Simulation summary

mercury sulfide HgS (space group P6₃mc, #186), -2% [112̄0] uniaxial strain / Stillinger-Weber (force field) / energy relative to the unstrained cell: 2.164 meV/atom / uniaxial stress, positive in tension: -1.369 GPa
barium strontium titanium oxide Ba₂SrTi₃O₉ (space group Cmmm, #65), (001) plane strained biaxially by -1% / GGA-PBEsol / energy relative to the unstrained cell: 3.096 meV/atom / mean in-plane stress, positive in tension: -3.838 GPa
gallium aluminum antimonide Ga₃AlSb₄ (space group Pmm2, #25), +1.5% [010] uniaxial strain / GGA-PBEsol / energy relative to the unstrained cell: 1.467 meV/atom / uniaxial stress, positive in tension: 1.139 GPa
iron nitride Fe₄N (space group Pm3̄m, #221), +1% [001] uniaxial strain / rSCAN (remark: doubtful) / energy relative to the unstrained cell: 0.860 meV/atom / uniaxial stress, positive in tension: 2.261 GPa
α-PbO2-type SnO₂ (space group Pbcn, #60), -1.5% [100] uniaxial strain / PET-OMat-S (machine-learned potential) / energy relative to the unstrained cell: 1.167 meV/atom / uniaxial stress, positive in tension: -1.986 GPa
WSeTe (space group P6₃mc, #186), (0001) plane strained biaxially by -2.25% / SevenNet-0+D3(BJ) (machine-learned potential) / energy relative to the unstrained cell: 12.48 meV/atom / mean in-plane stress, positive in tension: -4.074 GPa
niobium tungsten iridium oxide NbW₂IrO₈ (space group Cmmm, #65), +2.25% shear deformation between [100] and [010] / GGA-PBE / energy relative to the unstrained cell: 0.877 meV/atom / shear stress: 1.002 GPa
CSi₇ (space group Amm2, #38), (100) plane strained biaxially by -1.2% / MACE-MPA-0 (machine-learned potential) / energy relative to the unstrained cell: 2.918 meV/atom / mean in-plane stress, positive in tension: -2.228 GPa